DFT-PBEsol run on Rh3Si2(0001) slab (P-3m1), 15.1 Å thin film finished: near-Fermi-level density of states (DOS, window half-width ≈ 0.2 eV) = 0.447 states/eV per atom
optB88-vdW run on Al5In2(11-20) slab (R-3m), 6.2 Å thin film (remark: doubtful) finished: near-Fermi-level density of states (DOS, window half-width ≈ 0.2 eV) = 0.402 states/eV per atom
DFT-PBE run on CrTaO4 (chromium tantalate) (Cmmm) finished: near-Fermi-level density of states (DOS, window half-width ≈ 0.2 eV) = 0.095 states/eV per atom, spin polarization near the Fermi level = 98.18 %, maximum site-projected spin moment = 2.786 μ_B
DFT-PBEsol run on CaLi2Si(110) slab (P4/mmm), 7.5 Å thin film (remark: doubtful) finished: near-Fermi-level density of states (DOS, window half-width ≈ 0.2 eV) = 0.666 states/eV per atom
r²SCAN+SOC run on NbN (niobium mononitride), (10-10)-oriented film, about 8 Å thick, with tantalum in place of the outermost niobium finished: near-Fermi-level density of states (DOS, window half-width ≈ 0.2 eV) = 0.455 states/eV per atom
DFT-PBEsol run on Co3Al4 (Cm), (010) surface, 4.1 Å film finished: near-Fermi-level density of states (DOS, window half-width ≈ 0.2 eV) = 1.330 states/eV per atom
DFT-r2SCAN run on CHfN2Ti2(110) slab (I4/mmm), 4.4 Å thin film finished: near-Fermi-level density of states (DOS, window half-width ≈ 0.2 eV) = 0.446 states/eV per atom
DFT-PBEsol run on Ta2MoCo (Fm-3m) finished: near-Fermi-level density of states (DOS, window half-width ≈ 0.2 eV) = 0.767 states/eV per atom, spin polarization near the Fermi level = 36.71 %, Voigt–Reuss–Hill shear modulus = 97.68 GPa, E_VRH = 257.4 GPa, c11 = 370.8 GPa, c12 = 167.3 GPa
DFT-PBE run on CuNi2Zn(110) slab (Fm-3m), 4.0 Å thin film (remark: doubtful) finished: near-Fermi-level density of states (DOS, window half-width ≈ 0.2 eV) = 0.923 states/eV per atom
DFT-PBEsol run on TiMoCu2 (Pmn21), (100) surface, 6.6 Å film finished: near-Fermi-level density of states (DOS, window half-width ≈ 0.2 eV) = 0.923 states/eV per atom
DFT-PBE run on NiSi (nickel monosilicide) (Pmmn), (001) surface, 18.7 Å thin film finished: near-Fermi-level density of states (DOS, window half-width ≈ 0.2 eV) = 0.353 states/eV per atom
vdW-DF-cx run on TiSi (titanium monosilicide) (Cmmm), (100) surface, 7.3 Å thin film finished: near-Fermi-level density of states (DOS, window half-width ≈ 0.2 eV) = 0.707 states/eV per atom
DFT-PBEsol run on BCoFe (Fmmm) finished: near-Fermi-level density of states (DOS, window half-width ≈ 0.2 eV) = 0.816 states/eV per atom, spin polarization near the Fermi level = -19.40 %, maximum site-projected spin moment = 1.740 μ_B
DFT-PBEsol run on TaW2 (P-3m1) finished: near-Fermi-level density of states (DOS, window half-width ≈ 0.2 eV) = 0.446 states/eV per atom, average vF = 7.235 10⁵ m/s
DFT-r2SCAN run on HfSi, (100) film, about 10 Å thick finished: near-Fermi-level density of states (DOS, window half-width ≈ 0.2 eV) = 0.456 states/eV per atom
DFT-PBEsol run on MoWSi4 (Cmmm), (100) surface, 9.0 Å film finished: near-Fermi-level density of states (DOS, window half-width ≈ 0.2 eV) = 0.453 states/eV per atom
r²SCAN+rVV10 run on IrLaSi3(100) slab (I4mm), 4.3 Å thin film finished: near-Fermi-level density of states (DOS, window half-width ≈ 0.2 eV) = 0.575 states/eV per atom
DFT-PBE run on Au4HfZr(100) slab (C2/m), 8.7 Å thin film finished: near-Fermi-level density of states (DOS, window half-width ≈ 0.2 eV) = 0.764 states/eV per atom
DFT-PBEsol run on Ag2NiSn, (100)-oriented film, thickness t ≈ 9 Å (ordered-cell indices), Au substitution at the outermost Ni sites finished: near-Fermi-level density of states (DOS, window half-width ≈ 0.2 eV) = 0.435 states/eV per atom
DFT-PBEsol run on Cu2S2Tl(101) slab (I4/mmm), 10.7 Å thin film finished: near-Fermi-level density of states (DOS, window half-width ≈ 0.2 eV) = 0.519 states/eV per atom
vdW-DF-cx run on Ge2MoSi2Ti (C2) finished: near-Fermi-level density of states (DOS, window half-width ≈ 0.2 eV) = 0.456 states/eV per atom
DFT-PBEsol run on rock salt yttrium bismuthide(001) slab, 12.7 Å thin film finished: near-Fermi-level density of states (DOS, window half-width ≈ 0.2 eV) = 0.146 states/eV per atom
DFT-PBE run on Si4TaTi(010) slab (Amm2), 3.6 Å thin film finished: near-Fermi-level density of states (DOS, window half-width ≈ 0.2 eV) = 0.993 states/eV per atom
revPBE+D3(BJ) run on Au (Fm-3m), (001) surface, 6.2 Å film finished: near-Fermi-level density of states (DOS, window half-width ≈ 0.2 eV) = 0.322 states/eV per atom